DFT results

- Si, gallium-platinum pair (Ga_{Si}–Pt_{Si}), charge 0, spin 1/2, about Cs symmetry, nucleus: Si with 3 Si at 2.34 to 2.36 Å and 1 Ga at 2.39 Å, 4.01 Å from the atom with the most spin: HSE06 hybrid DFT (remark: the isotropic part lacks core polarization) weakest principal silicon-29 hyperfine coupling -22.9 MHz, median-magnitude eigenvalue of A(²⁹Si) -23.2 MHz, ²⁹Si A-tensor eigenvalue of greatest magnitude -40.1 MHz
- 4H-SiC [#186], magnesium-phosphorus pair (Mg_{Si}–P_{C}), 4H polytype, charge 0, spin 1/2, on the quasi-cubic site of C and the quasi-cubic site of Si, about Cs symmetry, nucleus: Si with 4 C at 1.87 to 1.91 Å, 1.88 Å from the atom with the most spin: HSE06 hybrid DFT (remark: the isotropic part lacks core polarization) weakest principal silicon-29 hyperfine coupling 24.0 MHz, median-magnitude eigenvalue of A(²⁹Si) 26.4 MHz, ²⁹Si A-tensor eigenvalue of greatest magnitude 27.4 MHz